First-principles data

- FeCoN$_{2}$ [R3m]: HSE06 calculated least direct gap 0.91 eV
- LaNi5Cu7 [Imm2]: r²SCAN reflectance (450 nm) 55 %, reflectance (550 nm) 56 %, reflectance (633 nm) 58 %, reflectance (650 nm) 58 %
- TaCu$_{2}$LiSe$_{4}$ [P$\bar{4}$2m]: r2SCAN+rVV10 formation energy -0.8 eV/atom
- SrNi5Ge2 [Immm]: r²SCAN (remark: metallic, and in good metals electrons carry most of the heat) bulk over shear modulus 2.09, longitudinal sound speed 5.10 km/s, transverse sound speed 2.76 km/s, mean sound speed 3.08 km/s, Debye temperature 375 K, minimum lattice thermal conductivity 0.99 W/(m K)
- WCaBaF$_{7}$ [P2$_{1}$/c]: r2SCAN+U nearest neighbours (W–F) 2.06 Å, nearest neighbours (Ca–F) 2.21 Å, nearest neighbours (Ba–F) 2.59 Å
- Au$_{2}$Pd$_{3}$Ac [P6/mmm]: r²SCAN permittivity at 633 nm (ε1) -0.46, permittivity at 633 nm (ε2) 22
- Hf$_{6}$O [P$\bar{3}$1m]: r²SCAN field gradient Vzz (Hf) -7.04 ×10²¹ V/m², field gradient's asymmetry (Hf) 0.93, quadrupole coupling size (Hf) 574 MHz, highest NQR line (Hf) 112 MHz, field gradient Vzz (O) -0.23 ×10²¹ V/m², field gradient's asymmetry (O) 0.00
- SrMgCo2F8 [P2/m]: r2SCAN+U bulk over shear modulus 2.15, longitudinal sound speed 5.16 km/s, transverse sound speed 2.76 km/s, mean sound speed 3.09 km/s, Debye temperature 390 K, minimum lattice thermal conductivity 1.1 W/(m K)
- Sc$_{2}$ErTl$_{3}$Te$_{6}$ [C2/m]: r2SCAN+rVV10 nearest neighbours (Sc–Te) 2.95 Å, nearest neighbours (Er–Te) 3.03 Å, nearest neighbours (Tl–Te) 3.38 Å
- A-site-ordered perovskite ErCu₃Fe₄O₁₂: HSE06 (remark: 4f levels left out) calculated least direct gap 2.04 eV
- LaNaTe$_{2}$O$_{8}$ [I$\bar{4}$]: r²SCAN mean electron effective mass 0.54 m_e
- Cr$_{2}$GeO$_{4}$F$_{2}$ [Pnma]: r2SCAN+U shifted to the HSE06 gap refractive index at 589 nm (along a) 1.87, refractive index at 589 nm (along b) 1.91, refractive index at 589 nm (along c) 1.84
- CrMnCoSi [F-43m]: r²SCAN log moment slope with log volume 1.57, hydrostatic bulk modulus 145 GPa
- Al$_{5}$Ru$_{6}$Fe [Immm], 99Ru nuclear gamma resonance (NGR) spectrum: r²SCAN mean isomer shift against Ru metal -0.34 mm/s
- AlMgBa$_{2}$Si$_{2}$ [Ibam]: r²SCAN states at the Fermi level per eV per atom of its element (Ba 5d) 1.20, states at the Fermi level per eV per atom of its element (Al 3p) 0.19, states at the Fermi level per eV per atom of its element (Si 3p) 0.14
- Al$_{2}$Cu$_{3}$PdHf$_{2}$ [P$\bar{4}$m2]: r²SCAN wavelength (dip in reflectance) 430 nm, reflectance (dip in reflectance) 36 %